Ti2CdPb [Pmmm, orthorhombic] | WC | lowest optical phonon at the zone centre (negative if imaginary) 71.45 cm⁻¹
Sr2ZrRuO6 [P4/mmm, tetragonal] | SevenNet-0 (machine-learned potential) (remark: without LO-TO splitting) | top optical phonon 745 cm-1
W4S7Se [Pm], -1.6% biaxial strain in the (001) plane | HSE06@PBE | computed band gap 1.35 eV
SiGe [Pmma], at 6 GPa | SCAN | lowest optical phonon at the zone centre (negative if imaginary) 99.15 cm⁻¹
SnMgSSe [Pmm2, orthorhombic], on the lattice of PbMgSSe | DFT-PBE | mean electron mass 0.47 m_e
MnFeCo2Pt2Ni2 [P4/mmm, tetragonal] | DFT-PBE | lattice constant a 3.776 Å | lattice constant c 14.12 Å | density 12.14 g/cm³ | mean distance to the nearest neighbour 2.523 Å | shortest distance from Mn to its first shell of neighbours 2.530 Å | longest distance from Mn to its first shell of neighbours 2.682 Å
MnFeCo2 [P2/m, monoclinic], +1.2% biaxial strain in the (010) plane | DFT-PBEsol | mean Fermi velocity 2.435 10⁵ m/s | spin polarisation near the Fermi level 1.46 % | largest spin moment on one atom 2.423 μB | energy relative to the unstrained cell 2.948 meV/atom | mean in-plane stress, positive in tension 3.889 GPa
Al2BN3 [P3m1] | DFT-r2SCAN | mean electron mass 0.65 m_e
InAl2N2As [P3m1, trigonal] | PET-OMat-S (machine-learned potential) | bulk modulus 104 GPa
Co2AgCu3 [Pm, monoclinic] | revPBE | net moment 0.51 μB/atom
Mn3Co3Sn2 [P4mm, tetragonal], +2.25% uniaxial strain along [100], other dimensions held | DFT-PBEsol (remark: not the ground state) | net moment 1.40 μB/atom
Hf4Ti3C3N4 [I4mm] | DFT-PBE | volume 11.3 Å³/atom
Bi2WO6 [Aea2], +1.6% uniaxial strain along [001] | DFT-PBEsol (remark: doubtful) | mean electron mass 1.86 m_e
ordered PbHf0.5Ti0.5S3 [Pmm2, orthorhombic], at 6 GPa | DFT-PBE | hole mass (harmonic mean over directions) 0.624 m_e
SnTiC2 [R-3m, rhombohedral] | WC | density of states within about 0.2 eV of the Fermi level 0.213 states/eV per atom | mean Fermi velocity 5.102 10⁵ m/s
ZnO [R-3m], on the lattice of NiO | DFT-PBEsol (remark: doubtful) | computed band gap 1.35 eV; vs experiment: unstrained ZnO (hexagonal, P63mc): band gap 3.3 eV